Cu4Ni3Sc2 (#69) | DFT-r2SCAN | nearest neighbours (Ni–Ni) 2.34 Å | nearest neighbours (Cu–Cu) 2.39 Å | nearest neighbours (Sc–Cu) 2.75 Å
CuMgNa2H5 (#36) | DFT-r2SCAN | nearest neighbours (Cu–H) 1.59 Å | nearest neighbours (Mg–H) 1.88 Å | nearest neighbours (Na–H) 2.32 Å
NiAgFr2F6 (#139) | r²SCAN+U | nearest neighbours (Ni–F) 1.93 Å | nearest neighbours (Ag–F) 2.14 Å | nearest neighbours (Fr–F) 3.02 Å
Zn6Ir5Ni (#65) | DFT-r2SCAN | nearest neighbours (Ir–Zn) 2.55 Å | nearest neighbours (Ni–Zn) 2.56 Å
SnRh2U2 (#127) | DFT-r2SCAN | nearest neighbours (U–Rh) 2.76 Å | nearest neighbours (Rh–Sn) 2.95 Å
Ag4OF3 (C2/m) | DFT-r2SCAN | nearest neighbours (Ag–O) 2.13 Å | nearest neighbours (Ag–F) 2.34 Å
Al2Ga2Mg (#139) | DFT-r2SCAN | nearest neighbours (Ga–Ga) 2.39 Å | nearest neighbours (Ga–Al) 2.58 Å | nearest neighbours (Mg–Ga) 3.14 Å
CmBr3 (#63) | r²SCAN+rVV10 | nearest neighbours (Cm–Br) 2.88 Å
CrTlK2I6 (#148) | r²SCAN+U+rVV10 | nearest neighbours (Cr–I) 2.76 Å | nearest neighbours (Tl–I) 3.35 Å | nearest neighbours (K–I) 3.51 Å
Ti2ZnPbO6 (#15) | DFT-r2SCAN | nearest neighbours (Ti–O) 1.77 Å | nearest neighbours (Zn–O) 1.91 Å | nearest neighbours (Pb–O) 2.45 Å
AlMgY (#194) | DFT-r2SCAN | nearest neighbours (Y–Al) 2.93 Å | nearest neighbours (Mg–Mg) 3.09 Å
C12H8Ag2FeN8 (#15) | r²SCAN+rVV10 | nearest neighbours (C–H) 1.08 Å | nearest neighbours (C–N) 1.16 Å | nearest neighbours (Fe–N) 1.89 Å | nearest neighbours (Ag–C) 2.05 Å
BaCa2MnSe4 (Cmcm) | r²SCAN+rVV10 | nearest neighbours (Mn–Se) 2.47 Å | nearest neighbours (Ca–Se) 2.89 Å | nearest neighbours (Ba–Se) 3.29 Å
Sc3C (#166) | DFT-r2SCAN | nearest neighbours (Sc–C) 2.28 Å | nearest neighbours (Sc–Sc) 3.11 Å
SrScS2 (R-3m) | DFT-r2SCAN | nearest neighbours (Sc–S) 2.67 Å | nearest neighbours (Sr–S) 2.93 Å
PdCuBaF6 (#5) | r²SCAN+U | nearest neighbours (Cu–F) 1.94 Å | nearest neighbours (Pd–F) 2.14 Å | nearest neighbours (Ba–F) 2.58 Å
AlZnPt6 (#123) | DFT-r2SCAN | nearest neighbours (Pt–Al) 2.74 Å | nearest neighbours (Pt–Pt) 2.74 Å | nearest neighbours (Pt–Zn) 2.75 Å
Zn11FeZr (#12) | DFT-r2SCAN | nearest neighbours (Fe–Zn) 2.49 Å | nearest neighbours (Zn–Zn) 2.51 Å | nearest neighbours (Zr–Zn) 3.01 Å
SrCu4P2 (P42/mnm) | DFT-r2SCAN | nearest neighbours (Cu–P) 2.42 Å | nearest neighbours (Sr–P) 2.93 Å
Mn2AsO6 (P42/mnm) | r²SCAN+U | nearest neighbours (As–O) 1.83 Å | nearest neighbours (Mn–O) 1.92 Å
MnGe13Si17P (Pm) | DFT-r2SCAN | nearest neighbours (Si–P) 2.24 Å | nearest neighbours (Mn–P) 2.34 Å | nearest neighbours (Ge–P) 2.35 Å | nearest neighbours (Si–Si) 2.35 Å | nearest neighbours (Ge–Si) 2.39 Å
PuY3Li4Te8 (#166) | r²SCAN+rVV10 | nearest neighbours (Li–Te) 3.01 Å | nearest neighbours (Y–Te) 3.08 Å | nearest neighbours (Pu–Te) 3.12 Å
Pu3NaK4O8 (#166) | DFT-r2SCAN | nearest neighbours (Pu–O) 2.27 Å | nearest neighbours (Na–O) 2.50 Å | nearest neighbours (K–O) 2.68 Å
gold monoselenide (#15) | DFT-r2SCAN | nearest neighbours (Au–Se) 2.49 Å
AuAg4Pd3 (#71) | DFT-r2SCAN | nearest neighbours (Pd–Ag) 2.75 Å | nearest neighbours (Pd–Au) 2.78 Å
Au2SbSe (#8) | DFT-r2SCAN | nearest neighbours (Au–Se) 2.57 Å | nearest neighbours (Au–Sb) 2.64 Å | nearest neighbours (Sb–Se) 2.64 Å
InZrHfMg (#129) | DFT-r2SCAN | nearest neighbours (Hf–Hf) 3.12 Å | nearest neighbours (Mg–Mg) 3.12 Å | nearest neighbours (Zr–In) 3.12 Å
ordered Rb0.5K0.5MoN2 (#82) | DFT-r2SCAN | nearest neighbours (Mo–N) 1.88 Å | nearest neighbours (K–N) 3.05 Å | nearest neighbours (Rb–N) 3.07 Å
Cu2SrSe2 (#70) | DFT-r2SCAN | nearest neighbours (Cu–Se) 2.44 Å | nearest neighbours (Sr–Se) 3.06 Å
Sc3AmB4O12 (#5) | DFT-r2SCAN | nearest neighbours (B–O) 1.37 Å | nearest neighbours (Sc–O) 2.06 Å | nearest neighbours (Am–O) 2.38 Å
PtRb5O2Se (#123) | r²SCAN+rVV10 | nearest neighbours (Pt–O) 1.93 Å | nearest neighbours (Rb–O) 2.69 Å | nearest neighbours (Rb–Se) 3.67 Å
Zn4AuCu5 (#123) | DFT-r2SCAN | nearest neighbours (Cu–Zn) 2.51 Å | nearest neighbours (Cu–Au) 2.68 Å